Calculated properties

At the RPBE on r2SCAN+rVV10 geometries level, a wurtzite Al0.67Sc0.33N(0001) capacitor with short-circuited Al(111) electrodes (8 cation planes thick, ordered alloy with zigzag chains of the rarer cation, fcc Al strained to fit the film, abrupt single-domain model, with 1 N added for each outermost cation at its top interface, polarized away from the top interface) (remark: not checked against measurements; an electrode reconstructed; an electrode reconstructed in the reference capacitor; includes any change in the interface's reconstruction) shows an energy change from the stoichiometric interface (relative to N2 at 0 K, uncorrected) of -2.18 eV per N added. At the spin-polarized r2SCAN+rVV10 on geometries relaxed without spin level, a polar Pca2_1 Hf0.5Zr0.5O2(001) slab between the Ti faces of two TiN(111) electrodes shorted together (single-domain ordered alloy with 8 cation layers, abrupt contacts to rock-salt TiN strained to the film's lattice, zero of polarization at cubic fluorite, polarized away from the top contact, where 1/2 N is added per outermost cation) (remark: not checked against measurements; the film became distorted at an interface; the reference film became distorted at an interface; includes any change in the interface's reconstruction) shows an energy change from the stoichiometric interface (relative to N2 at 0 K, uncorrected) of -3.84 eV per N added.